Calculated properties

Formula	Space group	System	Method	V/N [A^3/atom]
HfTi2Zn2Al2	C2/m	+0.75% isotropic strain within the (001) plane	r2SCAN meta-GGA	16.4
ZrAs2O6F2	P-3m1	-	r2SCAN+D3(BJ)	14.6
CdAs2	I4122	+2% isotropic strain within the (110) plane	DFT (PBEsol)	25.3
BaAgIn6	P4/mmm	-	r2SCAN meta-GGA	27.8